Computed values

TiCr2Te5S (Cm, no. 8)
functional: HISS
net spin moment: 0.6 μ_B/atom

MnCoPd2Ni8 (P-1, no. 2)
functional: BEEF-vdW
net spin moment: 0.9 μ_B/atom

Ir3Co4 (R-3m, no. 166), (11-20) face, 3.9 Å thick film
functional: PBEsol
net spin moment: 1.0 μ_B/atom

CeSbTe, (001) surface slab, about 9 Å thick, with selenium in place of the outermost tellurium
functional: HSE06
net spin moment: 0.3 μ_B/atom

Fe2Ir (Cmcm, no. 63), (001) face, 8.0 Å thick film
functional: PBEsol
remark: not the ground state; doubtful
net spin moment: 0.8 μ_B/atom

FeIr8 (I4/mmm, no. 139)
functional: HSE06
net spin moment: 0.2 μ_B/atom

TbSeO3Cl (Pnma, no. 62), (010) face, 7.0 Å thick film
functional: r²SCAN
net spin moment: 1.0 μ_B/atom

MnFe2Ni3 (P4/nmm), (100) surface, 7.0 Å film
functional: PBEsol
net spin moment: 1.8 μ_B/atom